Calculated properties

- C26H36N2O12Zn3 (space group P-1): r²SCAN+rVV10 average Bader charge of N -1.36 e, average Bader charge of H 0.06 e, average Bader charge of Zn 1.38 e, average Bader charge of C 0.45 e, average Bader charge of O -1.27 e
- C₈H₅F (space group P2₁, no. 4): r²SCAN+rVV10 bandgap pressure coefficient αP -198 meV/GPa, theoretical hydrostatic deformation potential of the gap (dE_g/dlnV) 1.99 eV, theoretical volume deformation potential of the minimum direct band gap 0.98 eV, modulus of hydrostatic compression 10.0 GPa
- IrSi₃As₂ (space group P1, no. 1), 193Ir Mössbauer spectrum: DFT (r2SCAN) average isomer shift relative to Ir metal 0.03 mm/s
- Sr2Cu3Si2 (space group C2/m): DFT (r2SCAN) Sr 4d partial density of states at the Fermi level per eV per Sr atom 0.68, Cu 3d partial density of states at the Fermi level per eV per Cu atom 0.098, Si 3p partial density of states at the Fermi level per eV per Si atom 0.33